DFT results

Q: What does r2SCANh give for TlAsF6 (space group R-3) (+3% equibiaxial strain in (11-20))?
A: The calculated band-gap energy is 6.34 eV.

Q: What does rVV10 give for SnZr2S2Se4 (space group C2)?
A: The calculated band-gap energy is 0.00 eV.

Task: estimate the hybrid DFT (HSE06) result for SiC (space group I212121).
Answer: calculated band-gap energy 0.17 eV
As measured, SiC (4H, P63mc) has a band gap of 3.27 eV.

Task: estimate the hybrid DFT (HSE06) result for GeSbSe3 (space group R3m).
Answer: calculated band-gap energy 0.00 eV

Q: What does DSH give for ordered Sn0.5Ge0.5O2 (space group I-4m2) (under 15 GPa)?
A: The calculated band-gap energy is 5.28 eV.

Q: What does DFT (r2SCAN) give for Zr2Pt2GaSb (space group I-42d) (under uniaxial strain of +1.6% in the [110] direction)?
A: The calculated band-gap energy is 1.13 eV.

Task: estimate the rVV10 result for Ba2SnI6 (space group C2/m).
Answer: calculated band-gap energy 2.13 eV

Task: estimate the hybrid DFT (HSE06) result for Cs2K2Na3LiTe4 (space group Fmm2).
Answer: calculated band-gap energy 2.74 eV